Calculated properties

Compound  Case  Functional  Remark  Result
fluorinated monoclinic HfO2(001) surface with 7.6 bridging F atoms per nm²  N atom (bonded to 2 H and N, and to Hf of the surface; donating an H bond to F; one of 2 alike) of intact adsorbed N2H4, coverage 0.95 per nm²  r²SCAN+rVV10  one of several forms of this termination; the surface is metastable, as it has a lower form  N-H bond distance 1.02 angstrom; N-N bond distance 1.44 angstrom; bond length between adsorbate N and surface Hf 2.46 angstrom; H···F distance of the donated hydrogen bond 2.04 angstrom; height above the topmost non-hydrogen atom of the adsorbate-free surface 0.7 angstrom
bare Ge(100), with buckled dimers (p(2×2))  N atom (bonded to 3 H, and to Ge of the surface) of intact adsorbed NH3, coverage 0.78 per nm²  r²SCAN+rVV10  -  N-H bond distance 1.02 angstrom; bond length between adsorbate N and surface Ge 2.12 angstrom; height above the topmost non-hydrogen atom of the adsorbate-free surface 1.2 angstrom
bare W(110)  N atom (bonded to H, C and N, and to W of the surface) of intact adsorbed benzotriazole, coverage 0.88 per nm²  r²SCAN+rVV10  -  N-H bond distance 1.02 angstrom; N-C bond distance 1.44 angstrom; N-N bond distance 1.53 angstrom; bond length between adsorbate N and surface W 2.20 angstrom; height above the topmost non-hydrogen atom of the adsorbate-free surface 2.1 angstrom
bare (111)-oriented nickel surface  N atom (in H3N2; bonded to 2 H and N, and to Ni of the surface) of the adsorbed product of the step N2H4 → NHNH2* + H* (N2H4 dissociates at a bond to H), coverage 1.20 per nm²  r²SCAN+rVV10  the product may have lower forms  N-H bond distance 1.02 angstrom; N-N bond distance 1.45 angstrom; bond length between adsorbate N and surface Ni 1.99 angstrom; height above the topmost non-hydrogen atom of the adsorbate-free surface 2.0 angstrom
bare (111)-oriented rhodium surface  N atom (bonded to 2 H and C, and to Rh of the surface) of intact adsorbed tBuNH2, coverage 1.01 per nm²  r²SCAN+rVV10  -  N-H bond distance 1.02 angstrom; N-C bond distance 1.50 angstrom; bond length between adsorbate N and surface Rh 2.14 angstrom; height above the topmost non-hydrogen atom of the adsorbate-free surface 2.3 angstrom
bare r-TiO2(110) (rutile phase)  N atom (in H3N2; bonded to H and N, and to Ti of the surface; accepting an H bond from O) of the adsorbed product of the step N2H4 → NHNH2* + H* (N2H4 dissociates at a bond to H), coverage 0.87 per nm²  r²SCAN+rVV10  the product may have lower forms  N-H bond distance 1.02 angstrom; N-N bond distance 1.45 angstrom; bond length between adsorbate N and surface Ti 2.00 angstrom; H···acceptor distance of the hydrogen bond accepted from O 2.27 angstrom; height above the topmost non-hydrogen atom of the adsorbate-free surface 0.7 angstrom